| Compound | Symmetry | System | Method | Maximum atomic displacement in the host lattice [Å] |
|---|---|---|---|---|
| Cu3PS4 | Pmn21 | neutral H interstitial, 32-atom cell | r2SCAN meta-GGA | 0.583 |
| monoclinic Si₂CGe | Pm, no. 6 | neutral Ge monovacancy (site 2 of 2), 32 atoms/cell | DFT (PBEsol) | 0.527 |
| tetragonal GaScN₂ | P4̄m2, no. 115 | neutral H at an interstitial site, 32 atoms/cell | DFT (PBE) | 0.208 |
| WMoSSe3 | P3m1 | neutral Mo interstitial, 24-atom cell | rev-vdW-DF2 | 1.025 |
| tetragonal ThGeSe | I4/mmm, no. 139 | neutral O at an interstitial site, 30 atoms/cell | r2SCAN meta-GGA | 0.686 |
| orthorhombic bismuth triselenide (Bi₂Se₃) | Pnma, no. 62 | neutral F at an interstitial site, 40 atoms/cell | PBE+D3(BJ) | 0.201 |
| tetragonal WGeSi | P4/nmm, no. 129 | neutral H at an interstitial site, 24 atoms/cell | DFT (PBEsol) | 0.141 |
| B1 lanthanum antimonide | - | neutral H at an interstitial site, 32 atoms/cell | DFT (PBEsol) | 0.162 |
| trigonal SnSi₄C₃Ge₂ | P3m1, no. 156 | neutral Ge-on-Si antisite defect (site 1 of 4), 30 atoms/cell | DFT (PBEsol) | 0.069 |
| Ba2TiNbO6 | P4/mmm | neutral Ba interstitial, 30-atom cell | DFT (PBEsol) | 0.541 |
| rhombohedral RbLuS₂ | R3̄m, no. 166 | neutral interstitial Rb, 28 atoms/cell | r2SCAN meta-GGA | 0.631 |
| cubic Hf₃GeO₈ | P4̄3m, no. 215 | neutral F at an interstitial site, 24 atoms/cell | DFT (PBE) | 0.222 |
| GaAlP2 | Pmn21 | neutral Al interstitial, 32-atom cell | DFT (PBE) | 0.141 |
| monoclinic calcium metavanadate (CaV₂O₆) | C2/m, no. 12 | neutral H at an interstitial site, 27 atoms/cell | DFT (PBEsol) | 0.261 |
| monoclinic Sb₆Se₂Te₇ | C2/m, no. 12 | neutral interstitial Sb, 30 atoms/cell | r²SCAN+D3(BJ) | 1.085 |
| Ba2CuScO4 | P4/mmm | neutral Sc interstitial, 32-atom cell | DFT (PBEsol) | 0.863 |